Simulation summary

At the r2SCAN meta-GGA level, the (10-10) face of BaRh<sub>2</sub>Zn (space group No. 166) (7.7-Å-thick slab) shows an E<sub>surf</sub> of 1.27 J m-2.
According to MACE-MPA-0 (machine-learned potential), the (001) face of Ta<sub>2</sub>Pd<sub>4</sub>Au<sub>3</sub> (space group No. 12) (16.3-Å-thick slab) has an E<sub>surf</sub> of 1.34 J m-2.
At the SevenNet-l3i5 (machine-learned potential) level, the (100) face of Ta<sub>6</sub>WMo (space group No. 139) (4.6-Å-thick slab) shows an E<sub>surf</sub> of 1.89 J m-2.
At the r2SCAN+D3(BJ)-ATM level, the (10-10) face of MgCu<sub>2</sub> (space group No. 194) (4.3-Å-thick slab) shows an E<sub>surf</sub> of 1.50 J m-2.
At the DFT-LDA level, the (100) face of CuZn<sub>3</sub>Ga (space group No. 63) (6.4-Å-thick slab) shows an E<sub>surf</sub> of 1.03 J m-2.
According to PET-OMat-S (machine-learned potential), the (100) face of CoAl<sub>2</sub>TeO<sub>8</sub> (space group No. 65) (9.2-Å-thick slab) has an E<sub>surf</sub> of 1.42 J m-2.
According to DFT (PBEsol), the (100) face of Sr<sub>2</sub>Ca<sub>2</sub>Mg (space group No. 139) (8.3-Å-thick slab) has an E<sub>surf</sub> of 0.55 J m-2.
According to DFT (PBEsol), the (110) surface of LiZrRhSn (space group F-43m) (6.8 Å film) has an E<sub>surf</sub> of 1.75 J m-2.